* NiBO₃ (space group R-3, No. 148): r2SCAN formation energy from the elements -1.77 eV/atom